Computed values

formula; symmetry; case; method; remark; ΔEf [eV]
lead ruthenium oxide (PbRu₃O₈); Cmmm; neutral interstitial O (Oᵢ), relative to the pure elements, supercell of 24 atoms; optB88-vdW; -; 0.84
Ti₂Ge₂SeS; P4mm; neutral Ge-on-Ti antisite defect (Ge_Ti) (next to 4 Ge, 1 S and 4 Se), relative to the pure elements, supercell of 24 atoms; LDA; -; 3.67
Sc2InN3; P-3m1; neutral Sc vacancy, under +3% of biaxial strain in the (0001) plane ({111} on the underlying cubic axes), 24-atom cell, from the pure elements; MACE-MPA-0 (machine-learned potential); -; 7.09
BP (boron monophosphide); I4̄m2; neutral P-site vacancy (V_P), +1.6% biaxial (001) strain, 32-atom supercell, P-rich conditions; PBE; -; 5.72
GaAlAsSb; R3m; neutral Al-on-As antisite defect (Al_As), relative to the pure elements, supercell of 28 atoms; MACE-MPA-0 (machine-learned potential); -; 2.01
Si₃C₂Ge; Pmm2; neutral C-site vacancy (V_C) (site 1 of 3), relative to the pure elements, supercell of 24 atoms; PBE; doubtful: it includes the strain energy of another functional's geometry; 2.00
WMoSeTe3; P3m1; neutral Li interstitial, 24-atom cell, from the pure elements; PBE; doubtful: it includes the strain energy of another functional's geometry; -0.10
Al₄As₃P; P4̄3m; neutral interstitial H (Hᵢ), relative to the pure elements, supercell of 32 atoms; PBEsol; -; 1.86